Q: What does LDA give for a (010) slab of WGeSi (about 8 Å thick ({001} on the underlying tetragonal axes), with C for the outermost Ge)?
A: The D(E) averaged from about 0.2 eV below to about 0.2 eV above E_F is 0.700 states/eV per atom.

Task: estimate the r²SCAN result for the (110) surface of CoCuAl2 (P4/mmm) (12.2 Å film).
Answer: D(E) averaged from about 0.2 eV below to about 0.2 eV above E_F 0.348 states/eV per atom, DOS spin polarization near E_F -2.56 % and largest local magnetic moment (spin contribution) 1.213 μ_B